Simulation summary

[DFT (LDA)] GaAl2N3 (space group I-4m2): mean electron mass = 0.38 electron masses
[optB88-vdW] ordered W0.5Mo0.5Te0.75S0.75Se0.5 (space group Pm): mean electron mass = 0.68 electron masses
[DFT-PBEsol] rubidium barium antimonide (RbBaSb) (space group F-43m): mean electron mass = 0.22 electron masses
[PBEsol+U] ordered CoPSe0.25S0.75 (space group R3): mean electron mass = 2.59 electron masses
[DFT-r2SCAN] CsKNa2S2 (space group P4mm): mean electron mass = 0.32 electron masses
[DFT-r2SCAN] sodium lanthanum tin oxide (NaLaSnO4) (space group P4/nmm): mean electron mass = 0.43 electron masses
[LMBJ] BeCdSi2P4 (space group I-4) (remark: doubtful): mean electron mass = 0.38 electron masses
[DFT-HSE06] K2SbO3F (space group I4mm): mean electron mass = 0.44 electron masses